Computed values

HfZr₃C₄ (No. 139) by PET-OMAD-S (machine-learned potential) -> E_f -0.95 eV per atom
Cu₃Te₂ (No. 155) by GGA-PBEsol -> E_f 0.00 eV per atom